DFT results

| formula | space group | measured | functional | result |
|---|---|---|---|---|
| AlIr3Ta2Li2 | R3m, #160 | - | DFT (PBE) | density 13.84 g/cm³; cohesive energy 6.22 eV/atom |
| Pb3La5N | I4/mcm, #140 | - | DFT (PBE) | density 7.63 g/cm³; energy above competing phases -50 meV/atom; cohesive energy 4.75 eV/atom; states at Fermi level 0.30 per eV per atom |
| Co2W2SiP | Cmcm, #63 | - | DFT (r2SCAN) | density 12.81 g/cm³; energy above competing phases 126 meV/atom; cohesive energy 5.81 eV/atom; states at Fermi level 0.31 per eV per atom |
| FeCoBi2O6 | P2/c, #13 | - | r2SCAN+U | density 7.42 g/cm³; energy above competing phases 62 meV/atom |
| MoS2 | R3m | MoS2 (P63/mmc): cohesive energy 5.13 eV per atom (heats of formation); MoS2 (molybdenite, P63/mmc): density 5.06 g/cm³ | DFT (PBE) | density 4.07 g/cm³; energy above competing phases -292 meV/atom; cohesive energy 5.04 eV/atom |
| MgBr2·2H2O | C2/m, #12 | - | DFT (PBE) | density 2.52 g/cm³; cohesive energy 3.41 eV/atom |
| ZrMnGe | Pnma | - | DFT (PBE) | density 7.28 g/cm³; energy above competing phases -37 meV/atom; cohesive energy 5.19 eV/atom; states at Fermi level 0.36 per eV per atom |
| Rh3CaGe2 | P6/mmm, #191 | - | DFT (r2SCAN) | density 8.03 g/cm³; energy above competing phases -37 meV/atom; cohesive energy 5.12 eV/atom; states at Fermi level 0.36 per eV per atom |